{"compound": "Pb4SnS5 (lead tin sulfide)", "space_group": "No. 87", "system": "(110)-oriented surface, 13.1 Å slab", "method": "DFT (PBEsol)", "ionization energy [eV]": 4.26}
{"compound": "ZrSeTe", "space_group": "P63mc", "system": "sheet, 5 layers", "method": "DFT (LDA)", "remark": "doubtful", "work function [eV]": 5.21}
{"compound": "NbS (niobium sulfide)", "space_group": "No. 164", "method": "rev-vdW-DF2", "density of states within about 0.4 eV of the Fermi level [states/eV per atom]": 0.630}
{"compound": "D022 VAl3", "method": "DFT (PBEsol)", "lattice constant a [Å]": 3.738, "lattice constant c [Å]": 8.246, "measured": "a = 3.78, c = 8.321 Å (D022)"}
{"compound": "InGaSSe", "space_group": "No. 31", "method": "DFT (LDA)", "remark": "without LO-TO splitting", "highest zone-center phonon [cm⁻¹]": 349}
{"compound": "AuInSb (gold indium antimonide)", "space_group": "No. 216", "system": "(110)-oriented surface, 11.8 Å slab", "method": "r²SCAN+SOC", "work function [eV]": 4.41}
{"compound": "WMo2S4Te2", "space_group": "Cm", "method": "rev-vdW-DF2", "calculated smallest direct gap [eV]": 1.337}
{"compound": "CuGe2As3 (010) surface", "space_group": "No. 44", "system": "11.8 Å slab", "method": "hybrid DFT (HSE06)", "work function [eV]": 4.73}
{"compound": "intermetallic Ru5Rh (100) surface", "space_group": "No. 12", "system": "9.4 Å slab", "method": "DFT (LDA)", "density of states within about 0.2 eV of the Fermi level [states/eV per atom]": 1.246}
{"compound": "YScIn2N4 (yttrium scandium indium nitride)", "space_group": "No. 119", "system": "(100)-oriented surface, 4.7 Å slab", "method": "N12-SX", "calculated smallest direct gap [eV]": 2.042}
{"compound": "BiSb2Te4", "space_group": "No. 166", "system": "isolated sheet, layer count 2", "method": "DFT (LDA)", "work function [eV]": 4.58}
{"compound": "intermetallic Ta5WRu4", "space_group": "No. 123", "method": "r²SCAN+SOC", "remark": "doubtful: it includes the strain energy of another functional's geometry", "formation energy [eV per atom]": -0.33}
{"compound": "intermetallic La2Pd6Al", "system": "(10-10)-oriented film, ca. 10 Å thick, in the ordered crystal's own setting, outermost La sites occupied by Y", "method": "DFT (PBEsol)", "mean distance to the nearest neighbour [Å]": 2.540, "height between the outermost atoms [Å]": 7.862, "distance from a replaced site to the nearest atom of the rest of the film [Å]": 2.761}
{"compound": "AlB2-type HfB2", "space_group": "No. 191", "system": "Rh at the Hf position, site fraction 1/8", "method": "SevenNet-l3i5 (machine-learned potential)", "substitution energy [eV]": 4.10}
{"compound": "Ba4Cd4P4BrCl3", "space_group": "R3m", "method": "rev-vdW-DF2", "density [g/cm³]": 4.573, "mean distance to the nearest neighbour [Å]": 2.849, "lattice constant a [Å]": 8.857, "lattice constant c [Å]": 20.99, "mean distance from Cl to its 3 nearest neighbours [Å]": 3.051, "mean distance from Br to its 3 nearest neighbours [Å]": 3.206}
{"compound": "Ga4Al4P7As", "space_group": "No. 8", "system": "C at the P position (site 6 of 7), site fraction 1/21", "method": "DFT (PBEsol)", "substitution energy [eV]": 2.33}